At the LDA level, Hf2Ti2N4Br3Cl (space group Pm) (remark: doubtful: it includes the strain energy of another functional's geometry) shows an energy of mixing from HfTiN2Cl2 and HfTiN2Br2 in the P21/m structure of -3.123 meV/atom.
According to HSE06, monoclinic HfTiN2BrCl (space group Pm, No. 6) (remark: doubtful: it includes the strain energy of another functional's geometry) has an energy of mixing from HfTiN2Cl2 and HfTiN2Br2 in the P21/m structure of 2.085 meV/atom.